Computed values

1. orthorhombic PbPd₄Te₃ [No. 44]: DFT-r2SCAN density 9.63 g/cm³, energy above competing phases 34 meV/atom, cohesive energy 3.63 eV/atom, states at Fermi level 0.55 per eV per atom
2. hexagonal Rh₃InPb₂ [No. 194]: r²SCAN+rVV10 density 11.48 g/cm³, energy above competing phases 35 meV/atom, cohesive energy 4.62 eV/atom, states at Fermi level 0.50 per eV per atom